When Sr4ZrPb3O12 (No. 2) ((010)-plane biaxial strain: +1.6%, cell clamped out of plane) is calculated with r2SCAN meta-GGA, the lowest q = 0 optical phonon frequency ν_opt (minus sign if imaginary) is 71.45 cm⁻¹, the mean clamped-ion dielectric constant is 5.247 and the long-wavelength index of refraction (isotropic average) is 2.291.
When ordered Hf0.5Ti0.5SeTe (No. 164) (+0.5% [11-20] uniaxial strain) is calculated with r2SCAN+D3(BJ), the lowest q = 0 optical phonon frequency ν_opt (minus sign if imaginary) is 26.19 cm⁻¹.
We ran DFT (PBEsol) on ordered Mg0.25Hg0.75S0.5Te0.5 (No. 160) (biaxially strained by +1% in the (0001) plane) and found that its lowest q = 0 optical phonon frequency ν_opt (minus sign if imaginary) is 17.50 cm⁻¹.
We ran r2SCAN meta-GGA on Si5CGe4 (No. 119) and found that its lowest q = 0 optical phonon frequency ν_opt (minus sign if imaginary) is 84.83 cm⁻¹.
We ran BEEF-vdW on Lu2PdAg (No. 123) and found that its lowest q = 0 optical phonon frequency ν_opt (minus sign if imaginary) is 71.10 cm⁻¹.
When ordered In0.5Ga0.25Al0.25Te (No. 5) is calculated with PET-MAD-S 1.6 (machine-learned potential), the lowest q = 0 optical phonon frequency ν_opt (minus sign if imaginary) is 29.63 cm⁻¹.
When Hf2CrN3 (No. 71) (biaxially strained by -1.5% in the (001) plane) is calculated with r2SCAN meta-GGA, the lowest q = 0 optical phonon frequency ν_opt (minus sign if imaginary) is 133.8 cm⁻¹.
We ran HSE06 hybrid DFT on ordered FrMnBr0.5Cl2.5 (No. 38) (+2.4% [100] uniaxial strain) (remark: not the ground state) and found that its lowest q = 0 optical phonon frequency ν_opt (minus sign if imaginary) is 14.67 cm⁻¹.
We ran HSE06 hybrid DFT on SrAlGaB2O7 (No. 146) (biaxially strained by +1.5% in the (0001) plane) and found that its lowest q = 0 optical phonon frequency ν_opt (minus sign if imaginary) is 44.82 cm⁻¹.
When Hf8Rh2AgAu (I4/mmm) (-3% biaxial strain in the (110) plane) is calculated with DFT (PBEsol), the lowest q = 0 optical phonon frequency ν_opt (minus sign if imaginary) is 60.57 cm⁻¹.
When Ga2B4As3Sb3 (P3m1) (+1% biaxial strain in the (0001) plane) is calculated with PET-OMat-S (machine-learned potential), the lowest q = 0 optical phonon frequency ν_opt (minus sign if imaginary) is 44.79 cm⁻¹.
We ran r2SCAN meta-GGA on NiCoO2 (R-3m) (+2.4% biaxial strain in the (0001) plane) and found that its lowest q = 0 optical phonon frequency ν_opt (minus sign if imaginary) is 195.5 cm⁻¹.
When alpha-CdP2 ((001)-plane biaxial strain: +2.4%, cell clamped out of plane) is calculated with PET-OMat-S (machine-learned potential), the lowest q = 0 optical phonon frequency ν_opt (minus sign if imaginary) is 56.76 cm⁻¹.
When B6C (No. 166) is calculated with DFT (PBEsol), the lowest q = 0 optical phonon frequency ν_opt (minus sign if imaginary) is 419.7 cm⁻¹.
We ran PET-MAD-S 1.6 (machine-learned potential) on Y4Sc (No. 87) and found that its lowest q = 0 optical phonon frequency ν_opt (minus sign if imaginary) is 84.99 cm⁻¹.
When V5Pd (No. 65) is calculated with DFT (PBEsol), the lowest q = 0 optical phonon frequency ν_opt (minus sign if imaginary) is 141.3 cm⁻¹.